Calculated properties

Formula  System  Method  Remark  Migration barrier at a hydrostatic volumetric strain of -1.5% [eV]  Migration barrier at a hydrostatic volumetric strain of +1.5% [eV]  Diffusion barrier at -2% equibiaxial strain in the (001) plane [eV]  Em under [100] uniaxial stress at -1% strain [eV]  Em under [100] uniaxial stress at +1% strain [eV]
sinoite (Si2N2O)  diffusion of interstitial B, path: the lowest for long-range travel along one line, charge +3  r2SCAN meta-GGA  a rival form or path lies close; not checked against measurements  1.545  1.591  1.783  1.694  1.430